DFT results

Bi3AlN4 (P-43m, No. 215)
functional: PBE
density: 8.110 g/cm³
mean distance to the nearest neighbour: 2.118 Å
lattice constant a: 5.258 Å
mean distance from the Bi site to its 4 nearest neighbours: 2.408 Å